At the DFT-r2SCAN level, an O atom (bonded to 2 In, 1 Ga and 1 Zn; to 3 In and 1 Ga without the defect; 2.83 Å from the defect) at an O vacancy holding one H (charge -1; as H on metal; the missing O was bonded to 2 In and 1 Zn; nearest metals In at 1.9 Å, Zn at 2.2 Å, In at 2.2 Å, Ga at 3.3 Å and Ga at 3.6 Å) in amorphous InGaZnO4 (remark: not checked against measurements; a learned potential made the glass; it may ionize in a larger cell; metals trap two of the electrons, and in HSE06 such forms are almost never as stable as charge +1; includes a lasting rearrangement of the glass; without the cell's charged background, about 0.2 eV higher per unit of positive charge; with the core hole its sign may differ) shows an initial-state ΔBE(O 1s) vs. the O mean in the defect-free film of 0.07 eV and an initial-state contribution to the O 1s binding energy shift, referenced to the same atom with no defect present of -0.05 eV.